Simulation summary

RPBE//r2SCAN+rVV10 predicts that the reaction Ga(CH3)3(g) → Ga(CH3)2* + CH3* (dissociative adsorption) at two bonded surface atoms (bare Si and bare Si) on otherwise hydrogen-terminated Si(110) surface (1.25 nm² cell) (remark: not checked against measurements) has a ΔE_ads before reaction (negative if bound) of 0.09 eV and an energy of the product relative to the separated reactants of -1.78 eV.

HSE06-D3(BJ)//r2SCAN+rVV10 gives the reaction AsH3(g) → AsH2* + H* (dissociative adsorption) at the two atoms of one dimer (bare Ge and bare Ge) on clean Ge(001)-2×1, strained by +1.5% in its plane (2.64 nm² cell) (remark: not checked against measurements) a ΔE_ads before reaction (negative if bound) of -0.95 eV and an energy of the product relative to the separated reactants of -1.84 eV.

RPBE//r2SCAN+rVV10 gives the reaction WCl5 → WCl4* + Cl* (dissociative adsorption) on bare Ru(0001) facet (1.01 nm² cell) (remark: not checked against measurements) a ΔE_ads before reaction (negative if bound) of -2.45 eV and a reaction energy at the most stable site found, from separated reactants to product of -3.07 eV.

r2SCAN+rVV10 predicts that the etch step *TiBr + HBr(g) → *TiBr-Br + H (on 1 O) (HBr splitting its H-Br bond; once the site has reacted with 1 HBr) on clean (101) surface of TiO2 (anatase, I4_1/amd) (1.16 nm² cell) (remark: not checked against measurements) has an energy of adsorption before reaction (negative = favourable) of -0.73 eV.

r2SCAN+rVV10 predicts that the reaction PH3(g) → PH2* + H* (dissociative adsorption) at the two atoms of one dimer (bare Si and bare Si) on clean Si(001)-2×1, with one Sb atom just under the site (2.36 nm² cell) (remark: not checked against measurements) has a ΔE_ads before reaction (negative if bound) of -1.32 eV and an energy of the product relative to the separated reactants of -2.22 eV.

HSE06-D3(BJ)//r2SCAN+rVV10 gives the reaction O-H* + Hf(NEtMe)4 → O-Hf(NEtMe)3* + HNEtMe (first ligand exchange) on α-cristobalite SiO2(101) with single silanols (one OH per surface Si) at 4.9 per nm² (1.63 nm² cell) (remark: not checked against measurements) a ΔE_ads before reaction (negative if bound) of -1.30 eV and a reaction energy at the most stable site found, from separated reactants to separated products of -2.07 eV.

r2SCAN+rVV10 predicts that the reaction GaCl3(g) + H* → GaCl2* + HCl(g) (exchange with a surface group; the two bonds swap partners) at a surface Ge atom next to Si on H/Si(001)-(2×1) (2.36 nm² cell) (remark: not checked against measurements) has a ΔE_ads before reaction (negative if bound) of -0.72 eV, a net reaction energy including product desorption, from separated reactants to separated products of 0.05 eV, an energy change from separated reactants to products still adsorbed on the surface of -0.35 eV and a product desorption energy of 0.40 eV.

RPBE//r2SCAN+rVV10 predicts that the reaction HfCl4 → HfCl3* + Cl* (dissociative adsorption) on bare beta-Ga2O3(010) (1.37 nm² cell) (remark: not checked against measurements) has a ΔE_ads before reaction (negative if bound) of -1.83 eV, an energy of the product relative to the separated reactants of -2.05 eV and a reaction energy at the most stable site found, from separated reactants to product of -2.50 eV.

rev-vdW-DF2//r2SCAN+rVV10 gives the reaction O-H* + Ta(NMe2)5 → O-Ta(NMe2)4* + HNMe2 (first ligand exchange) on OH-covered a-HfO2 with 6.7 OH nm⁻² (1.19 nm² cell) (remark: not checked against measurements; a more strongly bound state lies off this path; one patch of a glass that a learned potential made) a ΔE_ads before reaction (negative if bound) of -1.08 eV.

rev-vdW-DF2//r2SCAN+rVV10 gives the reaction N2(g) → N2* (addition to dangling bonds; one N atom bonds to each site) at an atom of a step's edge and the lower terrace's nearest (bare C and bare Si) on stepped (0001) surface of 4H-SiC (bilayer step height), all other surface sites capped by H (2.62 nm² cell) (remark: not checked against measurements; one of the step's bonds has already formed) a ΔE_ads before reaction (negative if bound) of -0.70 eV.

RPBE//r2SCAN+rVV10 gives the reaction SiH4(g) + H* → SiH3* + H2(g) (exchange with a surface group; the molecule's Si atom gives one of its own H atoms to the leaving group, and takes the surface's) at a surface N adatom on H-covered GaN(0001) surface with (2×2) periodicity and N adatoms (1.05 nm² cell) (remark: not checked against measurements) a ΔE_ads before reaction (negative if bound) of 0.17 eV and a net reaction energy including product desorption, from separated reactants to separated products of -0.20 eV.

r2SCAN+rVV10 gives the reaction In(CH3)3(g) → In(CH3)2* + CH3* (dissociative adsorption; In(CH3)2 goes to the N atom and CH3 to the In atom) at two bonded surface atoms (bare In and bare N) on clean InN(10-10) (1.61 nm² cell) (remark: not checked against measurements) a ΔE_ads before reaction (negative if bound) of -2.04 eV and an energy of the product relative to the separated reactants of -2.60 eV.

rev-vdW-DF2//r2SCAN+rVV10 predicts that the etch step (*N)2(*NH)SiF + H2O(g) → (*N)2SiF(OH)···*NH2 (H2O adding across the Si-N back bond (to *NH); biaxially strained by -2%) on β-Si3N4(0001) with surface group densities of 6.0 nm⁻² for NH2 and 6.0 nm⁻² for NH (1.44 nm² cell) (remark: not checked against measurements) has an energy of adsorption before reaction (negative = favourable) of -0.42 eV and an E(product) − E(separated reactants) of 0.64 eV.

r2SCAN+rVV10 gives the etch step CH3F(g) → CH3 (on 3 Co) + F (on 3 Co) (CH3F breaking its C-F bond) on uncovered Co(0001) surface (0.84 nm² cell) (remark: not checked against measurements) an adsorption energy of the reactant in the initial state, negative when bound of -0.32 eV and an E(product) − E(separated reactants) of -1.95 eV.

r2SCAN+rVV10 gives the etch step CF4(g) → CF3 (on 1 Ni and 1 O) + F (on 1 Ni) (CF4 breaking its C-F bond) on clean NiO(100) (1.38 nm² cell) (remark: not checked against measurements; no Hubbard U) an adsorption energy of the reactant in the initial state, negative when bound of -0.34 eV and an E(product) − E(separated reactants) of -0.33 eV.

rev-vdW-DF2//r2SCAN+rVV10 predicts that the ligand transfer F* + SiCl2(CH3)2 → Cl* + SiFCl(CH3)2, which hands Cl to a top Al atom (originally bonded to 2 O and 2 F) on amorphous Al2O3 with 7.2 F per nm² (1.11 nm² cell) (remark: not checked against measurements; one patch of a glass that a learned potential made; the surface is metastable, as it has a lower form) has an adsorption energy of the reactant in the initial state, negative when bound of -0.70 eV, a reaction energy ΔE = E(separated products) − E(separated reactants) of -0.18 eV, a reaction energy with products still adsorbed, relative to the separated reactants of -0.75 eV and an E_des of the gaseous product of 0.57 eV.